DFT results

Calculations on KLuZn2Ge2 (P-6m2) with r2SCAN yield a formation energy of -0.4 eV/atom.
Calculations on rhombohedral K₂LiAlH₃F₃ (No. 160) with r2SCAN yield a formation energy of -1.9 eV/atom.